Simulation summary

| formula | space group | system | functional | remark | result | experiment |
|---|---|---|---|---|---|---|
| HfZrCN | P4/mmm | (110) surface, 9.2 Å film | PBE | - | mean nearest-neighbour (NN) spacing 2.222 angstrom; slab thickness between the outermost nuclei 7.088 angstrom; shortest interatomic distance 2.125 angstrom | - |
| AlPb₂TaO₆ | Pmm2, orthorhombic | - | WC | - | theoretical maximum gap around the Fermi energy 1.498 eV; theoretical gap between the highest occupied and lowest unoccupied levels 1.498 eV | - |
| GaBAl₄N₆ | Cm, monoclinic | - | PBE | doubtful: the cell and its end members may not have kept one structure | ΔE_mix vs. Cm GaAl₂N₃ and Cm BAl₂N₃ 58.10 meV per atom | - |
| MoSeTe | P-3m1 | - | HSE06@PBE | - | theoretical maximum gap around the Fermi energy 0.811 eV; theoretical gap between the highest occupied and lowest unoccupied levels 0.811 eV | - |
| alpha-cristobalite SiO₂(100) slab | - | 7.6 Å film | PBE+D3 | doubtful: it includes the strain energy of another functional's geometry | surface energy σ 0.60 J m⁻² | SiO2 (amorphous): mean surface energy 0.259 J/m² (296 K, surface enthalpy, dried precipitated silica gel, heat of solution calorimetry) |
| ZnSiO3 | Cm | neutral Zn vacancy (4-fold site), 40-atom cell, from the pure elements | LDA | doubtful: it includes the strain energy of another functional's geometry | E_f 3.47 eV | - |
| W₄Se₇Te | Cm, monoclinic | V_W× center (site 1 of 4), 24-atom cell, from the pure elements | PET-OMAD-S+D3(BJ) (machine-learned potential) | - | E_f 4.45 eV | - |
| W₃MoGe₃Si₅ | Cm, monoclinic | - | PBE | - | cell length a 8.017 angstrom; lattice constant b 4.626 angstrom; c 9.262 angstrom; conventional unit cell angle β 90.03 deg | - |
| InBF4 | Pnma | neutral F vacancy (site 2 of 3), 24-atom cell, from the pure elements | r2SCAN | - | E_f 6.06 eV | - |
| SnS₂ | - | V_S× center in a sheet, 36-atom cell, Sn-rich | PBE+D3 | doubtful: it includes the strain energy of another functional's geometry | E_f 1.17 eV | - |
| Ga₅P₂As₃(112̄0) slab | R3m, rhombohedral | 8.0 Å film | r2SCAN | doubtful: it includes the strain energy of another functional's geometry | surface energy σ 0.76 J m⁻² | - |
| Ge₃Si₅ | Amm2, orthorhombic | V_Ge× center (next to 1 Ge and 3 Si), 32-atom cell | GFN1-xTB (tight binding) | - | theoretical gap between the highest occupied and lowest unoccupied levels 0.000 eV | - |
| BeAlB | - | (110) slab, about 9 Å thick, with Tl for the outermost Al | PBEsol+D3 | doubtful | average DOS within approximately ±0.2 eV of the Fermi level 0.332 states/eV per atom | - |
| Y₂ScAlO₆ | R3, rhombohedral | Sc_Y× center (site 2 of 2), 40-atom cell, from the pure elements | r2SCAN | - | E_f 0.53 eV | - |
| In₂SeS | P6₃mc, hexagonal | - | optB88-vdW | - | directionally averaged hole effective mass (harmonic mean) 0.175 m_0 | - |
| Sn₂SiS₄ | P2₁/c, monoclinic | - | LDA | doubtful: it includes the strain energy of another functional's geometry | formation energy from the elements -0.76 eV/atom | - |
| HfGeO₄(100) slab | Cmmm, orthorhombic | 6.6 Å film | optB86b-vdW | - | ionisation energy 8.24 eV | - |
| TiAu₄(110) slab | I4/m, tetragonal | 9.1 Å film | PBEsol | - | average DOS within approximately ±0.2 eV of the Fermi level 0.756 states/eV per atom | - |
| 3R-WS2 | R3m | sheet, 1 layer | PBE+D3(BJ) | - | theoretical direct gap Eg,dir 1.921 eV | bulk WS2 (3R, R3m): smallest direct gap 2.06 eV (77 K, A exciton transition energy, exciton binding not added) |
| Pt₅InP | P4/mmm, tetragonal | Zn_In center, 1 in 4 | PBEsol | - | substitution energy 0.14 eV | - |
| Mg₄STe₃ | P3m1, trigonal | Sb_Te center (site 2 of 3), 1 in 12 | HSE06 | doubtful: the cells may be in different spin or electronic states, so their differences needn't come from the stated change | theoretical maximum gap around the Fermi energy 1.386 eV; total magnetic moment per cell 1 μ_B; largest on-site spin moment 0.321 μ_B | - |
| face-centered cubic Pt(001) slab | - | 11.7 Å film | LDA | - | average DOS within approximately ±0.2 eV of the Fermi level 1.821 states/eV per atom | - |
| Sn₄Ge₃(001) slab | C2/m, monoclinic | 12.3 Å film | PBE | - | surface energy σ 0.28 J m⁻² | - |
| W₂MoSi₆(100) slab | C2/m, monoclinic | 3.9 Å film | PBEsol | - | mean nearest-neighbour (NN) spacing 2.439 angstrom; slab thickness between the outermost nuclei 2.775 angstrom; shortest interatomic distance 2.319 angstrom | - |